Calculations on the reaction NH2* + benzotriazole → C6H4N3* + NH3 on amorphous Si3N4 with 4.3 NH2 and 4.3 NH per nm² (1.16 nm² cell) with r²SCAN+rVV10 (remark: its edge-sharing tetrahedra may be unusually reactive; one patch of a glass that a learned potential made; the slab has a lower form) yield a length of the new Si-N bond in the product of 1.81 Å.